Calculated properties

amorphous SiO2 with 4.1 OH per nm², reaction [C7H5O2]* + MoO2Cl2 → Cl* + [C7H5O2]MoO2Cl at a full inhibitor layer of benzoic acid (bound by PhCOOH + OH* → C7H5O2* + H2O; 3.4 per nm²), 1.45 nm² cell, gas at 10 Pa by transition-state theory on ωB97M-V//r2SCAN+rVV10 (remark: not checked against measurements; a higher saddle may lie on the way; from a constrained structure, not a true saddle; one patch of a glass that a learned potential made; the slab has a lower form; with estimated vibrations) → Arrhenius activation energy for reaction from the adsorbed state (400 °C) 1.42 eV
Cu(111) (clean surface), reaction HfCp2Me2 → HfC11H13* + CH3* (HfCp2Me2 = bis(cyclopentadienyl)dimethylhafnium) at a full inhibitor layer of acetic acid (bound by AcOH → C2H3O2* + ½ H2; 6.7 per nm²), less one molecule per cell,, 1.48 nm² cell, gas at 10 Pa by transition-state theory on rev-vdW-DF2//r2SCAN+rVV10 (remark: not checked against measurements; an unconfirmed saddle; the inhibitors move aside, over an unknown barrier; with estimated vibrations) → lg(k/s⁻¹) for the reaction starting from the adsorbed state, 250 °C -6.4